DFT results

Formula  Case  Functional  Remark  Distance from the attacked C to the double bond's other C [Å]  Distance between the attacked C and the Br of the molecule [angstrom]  d(Br_molecule–H_transferred) [angstrom]  Distance from the double bond's other C to the transferred H [Å]
a-C:H with 36 at.% H (modeled as C96H54)  reaction C=C + HBr → C(Br)-CH of one molecule with one C=C bond, at one 1.34 Å bond picked for a low transition state, with the attacked C bonded to 3 C, and the double bond's other C to 1 H and 2 C at angles of 119° and 126° to the bond, with the molecule beside it, before it reacts  r2SCAN+rVV10  the glass is a bond-switching model  1.34  3.08  1.45  4.41